{"compound": "non-polar orthorhombic Hf0.75Zr0.25O2 (space group Pbcn) doped with 3.12 cat.% Si", "system": "zero stress, one Hf23Zr8SiO64 special quasirandom structure (SQS)", "method": "HSE06 on r2SCAN+rVV10 geometries", "remark": "not checked against measurements", "HOMO offset relative to the polar orthorhombic Pca2_1 phase, with levels aligned at the anions [eV]": -0.27, "CBM relative to the polar Pca21 phase's CBM, anion-aligned [eV]": -0.02}
{"compound": "P21/c monoclinic phase of Hf0.75Zr0.25O2 with Ba dopants at 3.12% of cation sites and charge-neutralizing O vacancies at 1.56% of sites", "system": "zero stress, one Hf23Zr8BaO63 special quasirandom structure (SQS)", "method": "HSE06 on r2SCAN+rVV10 geometries", "remark": "not checked against measurements", "HOMO offset relative to the polar orthorhombic Pca2_1 phase, with levels aligned at the anions [eV]": 0.05, "CBM relative to the polar Pca21 phase's CBM, anion-aligned [eV]": 0.11}
{"compound": "antipolar orthorhombic (Pbca) ZrO2 with N on 3.12% of the anion sites and H on 3.12% of the anion sites", "system": "fully relaxed Zr32O60N2H2 supercell", "method": "HSE06 on r2SCAN+rVV10 geometries", "remark": "not checked against measurements", "HOMO offset relative to the polar orthorhombic Pca2_1 phase, with levels aligned at the anions [eV]": -0.03, "CBM relative to the polar Pca21 phase's CBM, anion-aligned [eV]": -0.18}
{"compound": "antipolar orthorhombic (Pbca) HfO2 with Al on 6.25% of the cation sites and W on 3.12% of the cation sites", "system": "stress-free, one quasi-random Hf29Al2WO64 cell", "method": "HSE06 on r2SCAN+rVV10 geometries", "remark": "not checked against measurements", "HOMO offset relative to the polar orthorhombic Pca2_1 phase, with levels aligned at the anions [eV]": -0.10, "CBM relative to the polar Pca21 phase's CBM, anion-aligned [eV]": -0.05}